DFT results

monoclinic Na2YBiTe3Se (space group No. 6), +1% isotropic strain within the (010) plane / optB86b-vdW / computed direct band gap: 1.558 eV